First-principles data

| crystal | symmetry | case | functional | average distance from each atom to its closest neighbor [Å] | film thickness (nucleus to nucleus) [Å] | closest atom–atom distance [Å] |
|---|---|---|---|---|---|---|
| hexagonal close-packed silver | - | (0001) face, 9.4 Å thick | GGA-PBEsol | 2.849 | 7.020 | 2.849 |
| rhombohedral indium aluminum arsenide (In₂Al₃As₅) | R3m | (112̄0) face, 4.1 Å thick | GGA-PBEsol | 2.448 | 2.827 | 2.401 |